At the DFT-PBEsol level, Ni$_4$GeSi$_3$ (#36) shows a formation enthalpy of -0.5 eV/atom.
According to PBEsol+D3(BJ), rhombohedral potassium iodate (initial space group R3) has a formation enthalpy of -1.1 eV/atom. Experiment gives KIO3 (P1) a formation enthalpy of -508.2 kJ/mol (298 K).
According to PET-MAD-S 1.6 (machine-learned potential), WTa$_3$ (#65) has a formation enthalpy of 0.0 eV/atom.
At the DFT (LDA) level, Ga$_5$InN$_6$ (#8) (remark: doubtful: it includes the strain energy of another functional's geometry) shows a formation enthalpy of -0.6 eV/atom.
At the DFT (LDA) level, Pb$_2$Cs$_2$I$_3$Br$_3$ (#25) (remark: doubtful: it includes the strain energy of another functional's geometry) shows a formation enthalpy of -1.4 eV/atom.
According to SevenNet-l3i5+D3(BJ) (machine-learned potential), In$_2$Zn$_3$S$_6$ (#156) has a formation enthalpy of -0.7 eV/atom.
According to DFT (r2SCAN), WTiHfN$_3$ (#156) (remark: doubtful: it includes the strain energy of another functional's geometry) has a formation enthalpy of -1.3 eV/atom.
According to SevenNet-0 (machine-learned potential), vacancy-ordered double perovskite cesium chlorostannate has a formation enthalpy of -1.6 eV/atom.
According to WC, IrCuAl (Fmmm) (remark: doubtful: it includes the strain energy of another functional's geometry) has a formation enthalpy of -0.1 eV/atom.
At the PBE+D3 level, Cd$_3$MgSe$_2$Te$_2$ (#156) (remark: doubtful: it includes the strain energy of another functional's geometry) shows a formation enthalpy of -0.7 eV/atom.
At the DFT-PBE level, Mg$_3$Li$_2$As$_2$Te (#123) shows a formation enthalpy of -0.6 eV/atom.
At the PET-OMat-S (machine-learned potential) level, Ga$_2$TeSe (#156) (P3m1 ordering, 17% unlike pairs) (remark: doubtful: it includes the strain energy of another functional's geometry) shows a formation enthalpy of -0.4 eV/atom.